[DFT (PBE)] rhombohedral hafnium titanate (HfTiO₄) in No. 166: volumetric mass density = 7.844 g/cm^3, mean nearest-neighbor separation = 2.114 Å, unit cell dimension a = 3.538 Å, lattice parameter c = 17.01 Å, average distance from the Ti site to its 8 nearest neighbors = 2.123 Å [observed: HfTiO4 (Pbcn): density 7.21 g/cm³]
[DFT (PBE)] rhombohedral Al₄HfZrC₅ in No. 160, -3% (0001) biaxial strain, out-of-plane dimension fixed: density of states within about 0.4 eV of the Fermi energy = 0.152 states/eV per atom
[DFT (PBEsol)] hexagonal ZrNbN₂ in No. 187, (0001) in-plane biaxial strain of +0.5%: lattice strain perpendicular to the (0001) planes = -0.273 %
[PW91] hexagonal Ti₂MoC₂Si in No. 186 (remark: doubtful: it includes the strain energy of another functional's geometry): E_f = -0.7 eV atom⁻¹